{"compound": "Q³ α-cristobalite SiO2(101) surface (4.9 SiOH nm⁻²)", "system": "band of the Si-O stretch of OH bonded to Si (the lower in wavenumber of 2 such; one mode per cell) at the reacting site after the step O-H* + SiMe2(NMe2)2 → O-SiMe(NMe2)2* + CH4, 1.6 nm² supercell", "method": "PBEsol", "remark": "such values missed their lab check in r2SCAN+rVV10; the product may have lower forms", "wave number (harmonic) [cm-1]": 894}
{"compound": "β-Si3N4(0001) with 6.0 NH2 and 6.0 NH per nm²", "system": "band of the antisymmetric C-H stretch of CH2 bonded to C and Ru (2 modes per cell) at the reacting site after the step Ru(dmbd)(CO)3 → Ru(dmbd)(CO)2* + CO (dmbd = 2,3-dimethylbutadiene), 1.5 nm² cell", "method": "rev-vdW-DF2", "remark": "such values missed their lab check in r2SCAN+rVV10; the product may have lower forms", "harmonic vibrational frequency (intensity-weighted average) [cm-1]": 3095}
{"compound": "adsorbate-free Mo(110)", "system": "band of the umbrella of CH3 bonded to Mo and Si (mixed with the antisymmetric deformation of CH3 bonded to Mo and Si; 3 modes per cell) at the reacting site before the step Cl* + SiMe3* → SiMe3Cl (earlier: SiMe3Cl dissociates at its bond to Cl), 1.1 nm² supercell", "method": "r2SCAN+rVV10", "remark": "such values missed their lab check in r2SCAN+rVV10", "harmonic vibrational frequency (intensity-weighted average) [cm-1]": 1335, "harmonic frequency with H replaced by D [cm-1]": 987}
{"compound": "dimerized Si(100) slab (2×1 reconstruction, one terminal H per dimer atom)", "system": "band of the Mo-N stretch of N bonded to two C and Mo (mixed with the skeletal bend at Mo bonded to three N and Si; symmetric N-C stretch of CH3 bonded to N; one mode per cell) at the reacting site after the step Si-H* + Mo(NtBu)2(NMe2)2 → Si-Mo(NtBu)2(NMe2)* + HNMe2, 1.2 nm² supercell", "method": "rev-vdW-DF2", "remark": "the product may have lower forms", "wave number (harmonic) [cm-1]": 570}
{"compound": "otherwise H-passivated (110) surface of Ge", "system": "gain peak (mostly the antisymmetric stretch of H bonded to B and Ge) in the infrared difference spectrum (after less before, reacting groups only, field normal to the surface, 20 cm-1 line width) of the step B2H6(g) → BH3* + BH3(g) (at two bonded surface atoms (bare Ge and bare Ge)), 1.4 nm² supercell", "method": "r2SCAN+rVV10", "remark": "the product may have lower forms", "wave number (harmonic) [cm-1]": 1393}
{"compound": "OH-covered monoclinic HfO2(-111) (2.3 terminal OH nm⁻², 2.3 bridging OH nm⁻²)", "system": "band of the bend of CH bonded to two C and Ru (mixed with the C-C stretch of CH bonded to two C and Ru; the 4th highest in wavenumber of 6 such; 2 modes per cell) at the reacting site after the step O-H* + RuCp2 → O-Ru(C5H5)* + CpH, 1.3 nm² supercell", "method": "rev-vdW-DF2", "remark": "such values missed their lab check in r2SCAN+rVV10; the product may have lower forms", "harmonic vibrational frequency (intensity-weighted average) [cm-1]": 979}
{"compound": "2H-MoS2", "system": "oxygen–phosphorus defect pair (OS–PS), 2H polytype, at the measured lattice, charge -1, C3v symmetry, local vibrational mode: the 3rd highest of 3, mostly of atoms other than the defect's O and P, in a phonon gap", "method": "HSE06", "remark": "its lab check passed, but had no case like this", "wave number within the harmonic approximation [cm-1]": 253}
{"compound": "cubic Sc2O3", "space_group": "Ia-3", "system": "N on O's site next to Zr on Sc's site, charge 0, C1 symmetry, local vibrational mode: the only one", "method": "RPBE at r2SCAN's lattice", "remark": "its lab check passed, but had no case like this", "wave number within the harmonic approximation [cm-1]": 747}
{"compound": "adsorbate-free Ir(111)", "system": "band of the O-H stretch of weakly hydrogen-bonded OH bonded to two Ir (one mode per cell) at the reacting site after the step H2O → OH* + H* (H2O dissociates at a bond to H), 1.0 nm² supercell", "method": "r2SCAN+rVV10", "remark": "such values missed their lab check in r2SCAN+rVV10; the product may have lower forms", "wave number (harmonic) [cm-1]": 3612, "harmonic frequency with H replaced by D [cm-1]": 2629}
{"compound": "hydroxyl-terminated bixbyite Y2O3(111) with 3.1 bridging OH groups per square nanometer", "system": "band of the rock of CH3 bonded to Si (mixed with the antisymmetric Si-C stretch of CH3 bonded to Si; the 2nd highest in wavenumber of 3 such; 2 modes per cell) at the reacting site after the step O-H* + SiMe3(NMe2) → O-SiMe3* + HNMe2, 1.9 nm² supercell", "method": "PBEsol", "remark": "such values missed their lab check in r2SCAN+rVV10; the product may have lower forms", "harmonic vibrational frequency (intensity-weighted average) [cm-1]": 718}